Calculated properties

Formula & Space group & Functional & Remark & Result \\
\hline
InCuO & C2/m & LDA & doubtful: it includes the strain energy of another functional's geometry & energy of formation -0.59 eV per atom \\
NbTi$_3$O$_8$ & C222 & GGA-PBE & doubtful & density of states within about 0.4 eV of the Fermi level 0.335 states/eV per atom \\